- N2O adsorbed on hydroxylated bixbyite In2O3(111), with 3.4 bridging OH per nm², coverage 0.56 per nm², intact: r2SCAN+rVV10 shortest bond from adsorbate O to surface In 2.74 Å, largest change in N-N bond length on adsorption -0.004 Å, largest change in N-O bond length on adsorption 0.003 Å